Calculated properties

BeCu<sub>2</sub>GeSe<sub>4</sub> [I-42m]
functional: DFT (r2SCAN)
remark: may be too low, without LO-TO splitting
highest lattice vibrational frequency: 495 cm-1

GaMnNd<sub>3</sub>S<sub>7</sub> [P6<sub>3</sub>]
functional: DFT (r2SCAN)
highest lattice vibrational frequency: 392 cm-1
ω<sub>LO</sub>,max at Γ: 392 cm-1
phonon band centre: 191 cm-1
Debye temperature from the mean phonon frequency: 366 K
maximum phonon gap width Δω<sub>max</sub>: 42 cm-1
zero-point energy (ZPE): 35.5 meV/atom

anosovite-type Ta<sub>3</sub>N<sub>5</sub>
functional: DFT (r2SCAN)
highest lattice vibrational frequency: 954 cm-1
ω<sub>LO</sub>,max at Γ: 954 cm-1
phonon band centre: 401 cm-1
Debye temperature from the mean phonon frequency: 770 K
maximum phonon gap width Δω<sub>max</sub>: 0 cm-1
zero-point energy (ZPE): 74.7 meV/atom

CdO [P63/mmc]
functional: DFT (r2SCAN)
remark: may be too low, without LO-TO splitting
highest lattice vibrational frequency: 482 cm-1

VSF<sub>3</sub> [P2<sub>1</sub>/c]
functional: r2SCAN+U
highest lattice vibrational frequency: 680 cm-1
phonon band centre: 281 cm-1
Debye temperature from the mean phonon frequency: 540 K
maximum phonon gap width Δω<sub>max</sub>: 46 cm-1
zero-point energy (ZPE): 52.3 meV/atom
constant-volume specific heat (Cv, 298 K): 0.744 J/g·K

Bi<sub>8</sub>Te<sub>3</sub> [R-3m]
functional: r2SCAN+rVV10
remark: may be too low, without LO-TO splitting
highest lattice vibrational frequency: 135 cm-1

YS2 [C2/m]
functional: DFT (r2SCAN)
highest lattice vibrational frequency: 517 cm-1
phonon band centre: 212 cm-1
Debye temperature from the mean phonon frequency: 407 K
maximum phonon gap width Δω<sub>max</sub>: 173 cm-1
zero-point energy (ZPE): 39.4 meV/atom
constant-volume specific heat (Cv, 298 K): 0.443 J/g·K

PtLa<sub>2</sub>CaO<sub>6</sub> [P2<sub>1</sub>/c]
functional: DFT (r2SCAN)
highest lattice vibrational frequency: 656 cm-1
ω<sub>LO</sub>,max at Γ: 653 cm-1
phonon band centre: 308 cm-1
Debye temperature from the mean phonon frequency: 590 K
maximum phonon gap width Δω<sub>max</sub>: 60 cm-1
zero-point energy (ZPE): 57.2 meV/atom

PbFCl-type BaHCl
functional: DFT (r2SCAN)
highest lattice vibrational frequency: 996 cm-1
ω<sub>LO</sub>,max at Γ: 996 cm-1
phonon band centre: 339 cm-1
Debye temperature from the mean phonon frequency: 650 K
maximum phonon gap width Δω<sub>max</sub>: 526 cm-1
zero-point energy (ZPE): 63.0 meV/atom

InPdAgO<sub>4</sub> [Imma]
functional: DFT (r2SCAN)
highest lattice vibrational frequency: 585 cm-1
ω<sub>LO</sub>,max at Γ: 577 cm-1
phonon band centre: 327 cm-1
Debye temperature from the mean phonon frequency: 628 K
maximum phonon gap width Δω<sub>max</sub>: 0 cm-1
zero-point energy (ZPE): 60.9 meV/atom

VAlGd<sub>3</sub>S<sub>7</sub> [P6<sub>3</sub>]
functional: DFT (r2SCAN)
highest lattice vibrational frequency: 491 cm-1
ω<sub>LO</sub>,max at Γ: 490 cm-1
phonon band centre: 214 cm-1
Debye temperature from the mean phonon frequency: 411 K
maximum phonon gap width Δω<sub>max</sub>: 70 cm-1
zero-point energy (ZPE): 39.9 meV/atom

ThSi2-type YSi<sub>2</sub>
functional: DFT (r2SCAN)
highest lattice vibrational frequency: 427 cm-1
phonon band centre: 214 cm-1
Debye temperature from the mean phonon frequency: 411 K
maximum phonon gap width Δω<sub>max</sub>: 0 cm-1
zero-point energy (ZPE): 39.8 meV/atom
constant-volume specific heat (Cv, 298 K): 0.464 J/g·K

MgCu4Sn-type Ni<sub>4</sub>MgPr
functional: DFT (r2SCAN)
highest lattice vibrational frequency: 266 cm-1
phonon band centre: 171 cm-1
Debye temperature from the mean phonon frequency: 328 K
maximum phonon gap width Δω<sub>max</sub>: 9 cm-1
zero-point energy (ZPE): 31.8 meV/atom
constant-volume specific heat (Cv, 298 K): 0.352 J/g·K

Ba<sub>4</sub>O<sub>3</sub> [P-43m]
functional: r2SCAN+rVV10
highest lattice vibrational frequency: 354 cm-1
ω<sub>LO</sub>,max at Γ: 351 cm-1
phonon band centre: 163 cm-1
Debye temperature from the mean phonon frequency: 312 K
maximum phonon gap width Δω<sub>max</sub>: 64 cm-1
zero-point energy (ZPE): 30.2 meV/atom

Hf<sub>3</sub>Rb<sub>2</sub>OF<sub>12</sub> [R-3m]
functional: DFT (r2SCAN)
highest lattice vibrational frequency: 694 cm-1
ω<sub>LO</sub>,max at Γ: 692 cm-1
phonon band centre: 277 cm-1
Debye temperature from the mean phonon frequency: 531 K
maximum phonon gap width Δω<sub>max</sub>: 101 cm-1
zero-point energy (ZPE): 51.4 meV/atom

Pt<sub>3</sub>BiO<sub>8</sub> [P6<sub>3</sub>mc]
functional: DFT (r2SCAN)
remark: may be too low, without LO-TO splitting
highest lattice vibrational frequency: 613 cm-1